Computed values

The initial uptake of bis(cyclopentadienyl)cobalt with no inhibitor on pair of bare Cu(111) and, as its reference, amorphous SiO2 with 4.1 OH/nm² (at 10 Pa precursor) was studied in transition-state theory on optB88-vdW//r2SCAN+rVV10 (no better than guessing on published processes) (remark: r2SCAN+rVV10 missed its lab check on sticking probabilities; first steps on ideal surfaces, not a film's selectivity; one patch of a glass that a learned potential made; the slab has a lower form; this approach missed its lab check on selectivity; uptake on Cu(111) may be too high), where its log10 of the uptake rate on Cu(111) over that on SiO2 (150 °C) equals 2.2, its log10 of the uptake rate on Cu(111) over that on SiO2 (250 °C) equals 0.6 and its log10 of the uptake rate on Cu(111) over that on SiO2 (350 °C) equals -0.5.